Calculated properties

Al2In2AsSb3 (Cmm2); r²SCAN (remark: doubtful: it includes the strain energy of another functional's geometry); mixing energy relative to Al4AsSb3 and In4AsSb3 in the P-43m structure: 9.137 meV per atom
Al3InAsSb3 (R3m); HSE (remark: doubtful: it includes the strain energy of another functional's geometry); mixing energy relative to Al4AsSb3 and In4AsSb3 in the P-43m structure: 7.757 meV per atom